Computed values

perovskite-phase LaScO₃, relaxed to zero stress, Pnma symmetry, referred to the pseudocubic cell with a ≤ b ≤ c by r²SCAN+rVV10 (remark: not checked against measurements) -> mean bond angle at the anions that join octahedra 148.7 degrees, largest deviation of a cell angle from 90° 1.1 degrees
perovskite-phase YScO₃, relaxed to zero stress, Pnma symmetry, referred to the pseudocubic cell with a ≤ b ≤ c by LDA (remark: not checked against measurements) -> mean bond angle at the anions that join octahedra 139.7 degrees, largest deviation of a cell angle from 90° 3.1 degrees
perovskite-phase CaSnO₃, relaxed to zero stress, Pnma symmetry, referred to the pseudocubic cell with a ≤ b ≤ c by LDA (remark: not checked against measurements) -> mean bond angle at the anions that join octahedra 144.8 degrees, largest deviation of a cell angle from 90° 2.0 degrees